At the BEEF-vdW level, lanthanum cobalt iridium germanide (La$_4$Co$_3$IrGe$_4$) (I$\bar{4}$2m) (remark: doubtful: it includes the strain energy of another functional's geometry) shows a formation energy referenced to the P4/nmm phases of LaCoGe and LaIrGe of -1.766 meV atom⁻¹.